r2SCAN with HSE06 band edges gives interstitial Co in Al8SbAs7 (F-43m) (an ordered alloy) (remark: a lower state may be missing; less sure for a partly filled d or f shell) an E(0/+) - E$_{VBM}$ of 1.60 eV and an E$_{CBM}$ - E(0/+) of 0.05 eV.
r²SCAN gives an Y-on-Hf substitution complexed with an O monovacancy in m-HfO$_{2}$ (on the O site with 3 Hf neighbours at a mean 2.08 Å, net spin 0 μB at charge -1 and 1 μB at charge -2) (remark: the pair isn't bound at some charges; one charge would lose its carrier to a band; this method missed its lab check) an E(2-/-) - E$_{VBM}$ of 4.72 eV and an E$_{CBM}$ - E(2-/-) of -0.14 eV.
r²SCAN gives a Tc-on-Sn substitution in rutile SnO$_{2}$ (in its lowest form at each charge) (remark: not checked against measurements) an E(0/+) - E$_{VBM}$ of 0.97 eV, a rate of change with pressure of E$_{T}$ − E$_{V}$ for the (+1/0) level of 13 meV/GPa and a pressure dependence of the (+1/0) level depth below E$_{C}$, d(E$_{C}$ − E$_{T}$)/dP of 40 meV/GPa.
DD-RSH-CAM gives W on La's site in cubic La2O3 (Ia-3) (on the 24d site with 6 O neighbours at a mean 2.45 Å) (remark: spin-orbit coupling matters here, and is left out; less sure for a partly filled d or f shell; r2SCAN misplaces the host's 4f levels; the host's gap may be too wide) an E(2+/3+) - E$_{VBM}$ of 4.03 eV, an E$_{CBM}$ - E(2+/3+) of 2.19 eV, an E(+/2+) - E$_{VBM}$ of 4.37 eV, an E$_{CBM}$ - E(+/2+) of 1.84 eV, an E(0/+) - E$_{VBM}$ of 4.91 eV and an E$_{CBM}$ - E(0/+) of 1.31 eV.
r2SCAN with HSE06 band edges predicts that Cu on Ta's site in ferroelectric LiTaO3 (R3c) (remark: less sure for a partly filled d or f shell; the host's gap is unsure; this method missed its lab check) has an E(2+/3+) - E$_{VBM}$ of 0.96 eV, an E$_{CBM}$ - E(2+/3+) of 4.47 eV, an E(2-/2+) - E$_{VBM}$ of 1.46 eV, an E$_{CBM}$ - E(2-/2+) of 3.98 eV, an E(3-/2-) - E$_{VBM}$ of 2.74 eV and an E$_{CBM}$ - E(3-/2-) of 2.70 eV.
r2SCAN+rVV10 on r2SCAN geometries gives amorphous Si$_{2}$N$_{2}$O with one added W atom (mean over cells' lowest sites) (remark: not checked against measurements; a learned potential made the glass; the guest binds to a flaw of the glass in some cells) an E(+/2+) - E$_{VBM}$ of 0.67 eV and an E(0/+) - E$_{VBM}$ of 1.58 eV.
r2SCAN with HSE06 band edges predicts that Pd on Ti's site in Pb2ZrTiO6 (R3m) (remark: less sure for a partly filled d or f shell; a charge may not be stable; the host's gap is unsure) has an E(-/0) - E$_{VBM}$ of 2.02 eV, an E$_{CBM}$ - E(-/0) of 1.86 eV, an E(2-/-) - E$_{VBM}$ of 2.12 eV and an E$_{CBM}$ - E(2-/-) of 1.76 eV.
r²SCAN gives Si on the C site complexed with a C monovacancy in 4H-SiC (on the quasi-cubic site of C and the quasi-cubic site of C, net spin 0 μB at charge +2 and 1 μB at charge +1) (remark: this method missed its lab check) an E(+/2+) - E$_{VBM}$ of 0.79 eV and an E$_{CBM}$ - E(+/2+) of 1.82 eV.
DD-r2SCAN gives Hf on Si's site next to interstitial O in beta-Si3N4 (P63/m) (in its lowest form at each charge) (remark: not checked against measurements) an E(2-/0) - E$_{VBM}$ of 2.80 eV, a rate of change with pressure of E$_{T}$ − E$_{V}$ for the (0/-2) level of 2 meV/GPa and a pressure dependence of the (0/-2) level depth below E$_{C}$, d(E$_{C}$ − E$_{T}$)/dP of 12 meV/GPa.
HSE gives the Ga–vacancy pair in c-Si (in its lowest form at each charge) an E(0/+) - E$_{VBM}$ of 0.27 eV, a rate of change with pressure of E$_{T}$ − E$_{V}$ for the (+1/0) level of -30 meV/GPa and a pressure dependence of the (+1/0) level depth below E$_{C}$, d(E$_{C}$ − E$_{T}$)/dP of 12 meV/GPa.
DD-r2SCAN predicts that a La-on-Al substitution complexed with an O monovacancy in alpha-Al$_{2}$O$_{3}$ (net spin 1 μB at charge +1 and 0 μB at charge 0) has an E(0/+) - E$_{VBM}$ of 5.91 eV and an E$_{CBM}$ - E(0/+) of 4.24 eV.
DD-r2SCAN predicts that a C-on-O substitution complexed with H in an interstitial position in ordered Hf$_{0.5}$Zr$_{0.5}$O$_{2}$ (Pc, #7) (on the O site with 2 Hf + 1 Zr neighbours at a mean 2.11 Å, net spin 1 μB at charge +2 and 0 μB at charge +1, in a metastable form at charge +1) (remark: it has rearranged away from the named sites; one charge is never the lowest (negative U)) has an E(+/2+) - E$_{VBM}$ of 2.77 eV and an E$_{CBM}$ - E(+/2+) of 3.56 eV.